Computed values

When adsorbed Hf(NH3)Br4 on Hf/N-terminated HfN(100) is calculated with rev-vdW-DF2 (remark: the program warned about an electronic state), the smallest bond length between Hf of the adsorbate and N of the surface is 2.23 Å, the shortest adsorbate-surface Hf-Hf bond length is 3.22 Å, the smallest bond length between Br of the adsorbate and Hf of the surface is 2.75 Å, the Hf–Br bond length in the adsorbate is 2.69 Å, the Hf–N bond length in the adsorbate is 2.41 Å and the N–H bond length in the adsorbate is 1.02 Å.